Ir(111)-(2×2) with 0.25 ML of O in fcc sites, surface Ir atom (bonded to 9 Ir, and to S of the adsorbate; 1.1 Å below the adsorbate-free surface's top heavy atom) beside intact adsorbed MeSH, adsorbed at a surface density of 0.98 × 10¹⁴ per cm² / RPBE ΔSCF on r2SCAN+rVV10 geometries (remark: its lab check passed, but had no case like this) / core-level Ir 4f7/2 binding energy (from the Fermi level, calibrated to one measured line) 60.52 eV / core-level Ir 4f7/2 binding-energy shift (relative to the substrate's own line) -0.29 eV